Calculated properties

1. a Si dangling bond (backed by two Si and one O) near the interface of HfO2/SiO2 on Si(001), 0.6 Å into the Si from interface 1, the upper (001) face of Si against SiO2, total charge 0, reaction: Si-H + HCl → Si-Cl + H2: r2SCAN+rVV10 + transition-state theory with a kT/h prefactor (remark: one path at one site in one model; the products have a lower arrangement; not checked against measurements) log10 of the ZPE-corrected reverse rate constant in s⁻¹ at 125 °C -12.5, log10 of the ZPE-corrected reverse rate constant in s⁻¹ at 400 °C -1.9
2. Si dangling bond (backed by two O and one Ge) near the interface of SiO2 on Ge(001), 1.1 Å into the amorphous SiO2 from interface 2, total charge 0, reaction: Si• + H2O → Si-OH + H: RPBE + transition-state theory with a kT/h prefactor (remark: one path at one site in one model; the released atom ends up bonded, not free; more than one step, with one saddle converged; not checked against measurements) log10 of the ZPE-corrected reverse rate constant in s⁻¹ at 125 °C 4.0, log10 of the ZPE-corrected reverse rate constant in s⁻¹ at 400 °C 7.9
3. N vacancy in the interfacial region of pseudomorphic Al0.25Ga0.75N on GaN(0001), 1.0 Å into the Al0.25Ga0.75N from interface 1, the Ga face, (0001), of GaN against Al0.25Ga0.75N, total charge +2, reaction: H in the N vacancy → the vacancy + H on a nearby anion: HISS + transition-state theory with a kT/h prefactor (remark: one path at one site in one model; the products have a lower arrangement; not checked against measurements) log10 of the ZPE-corrected reverse rate constant in s⁻¹ at 125 °C 2.8, log10 of the ZPE-corrected reverse rate constant in s⁻¹ at 400 °C 7.1
4. O vacancy near the amorphous HfO2/amorphous InGa3Zn2O8 interface, 0.2 Å into the amorphous HfO2 from interface 1, total charge 0, reaction: the O vacancy + H2 → 2 H on its cations: r2SCAN+rVV10 + transition-state theory with a kT/h prefactor (remark: one path at one site in one model; the products have a lower arrangement; not checked against measurements) log10 of the ZPE-corrected reverse rate constant in s⁻¹ at 125 °C 3.0, log10 of the ZPE-corrected reverse rate constant in s⁻¹ at 400 °C 7.3